Calculated properties

- orthorhombic MnPd11 in Immm: PBEsol (remark: not the ground state) longest Pd–neighbour distance in the first coordination sphere 2.769 angstrom
- orthorhombic Hf5Pd in Cmmm: r2SCAN longest Pd–neighbour distance in the first coordination sphere 2.964 angstrom
- PdSn3 in Cmce, -0.5% biaxial strain in the (001) plane: r2SCAN longest Pd–neighbour distance in the first coordination sphere 2.949 angstrom, lattice strain Δd/d0 of the (001) planes 0.378 %
- orthorhombic Pd2B in Pnnm: r2SCAN longest Pd–neighbour distance in the first coordination sphere 2.137 angstrom
- triclinic PdInF6 in P-1, uniaxial [100] strain of +1.2%: r2SCAN longest Pd–neighbour distance in the first coordination sphere 2.137 angstrom, ⟨ε⊥⟩ -0.264 %
- Ag3Pd3InSb in Imm2, -1.2% biaxial strain in the (010) plane: r2SCAN longest Pd–neighbour distance in the first coordination sphere 3.392 angstrom, lattice strain Δd/d0 of the (010) planes 1.157 %
- monoclinic Pd3TaTeSe7 in Pm: r2SCAN+D3(BJ) (remark: doubtful) longest Pd–neighbour distance in the first coordination sphere 3.125 angstrom
- monoclinic Fe2PtPd4Ni5 in Pm, +0.75% equibiaxial strain in (001): PBEsol longest Pd–neighbour distance in the first coordination sphere 2.759 angstrom, lattice strain Δd/d0 of the (001) planes -0.698 %
- monoclinic TaPdTe4 in Cm, +1% equibiaxial strain in (100): r2SCAN+rVV10 longest Pd–neighbour distance in the first coordination sphere 3.246 angstrom, lattice strain Δd/d0 of the (100) planes -1.250 %
- orthorhombic BaPdRhGe2 in F222: r2SCAN longest Pd–neighbour distance in the first coordination sphere 2.513 angstrom
- RePd6Au2 in C2/m, +0.5% biaxial strain in the (010) plane: r2SCAN longest Pd–neighbour distance in the first coordination sphere 2.952 angstrom, lattice strain Δd/d0 of the (010) planes -0.703 %
- monoclinic La4PdO7 in C2/m, uniaxial [001] strain of +0.5%: HSE06 longest Pd–neighbour distance in the first coordination sphere 2.025 angstrom, ⟨ε⊥⟩ -0.122 %